DFT results

r2SCAN gives B4 La1 O12 Tl3 [R32, No. 155] an energy separation between the two highest valence bands of 0.10 eV.